DFT results

Crystal, Case, Functional, Remark, "Infrared intensity (per cell, field normal to the surface) [km/mol]"
"SiO2(101) (α-cristobalite, 4.9 single silanols/nm²)", "band of the O-H stretch of OH bonded to Hf and Si (one mode per cell) at the reacting site before the step O-Hf(NEtMe)(OH)2* + H2O → O-Hf(OH)3* + HNEtMe (earlier: Hf(NEtMe)4 binds at O-H and loses NEtMe as HNEtMe, then H2O replaces the grafted group's NEtMe with OH, releasing HNEtMe (twice)), slab model with a cell area of 1.6 nm²", PBEsol, not checked against measurements, 22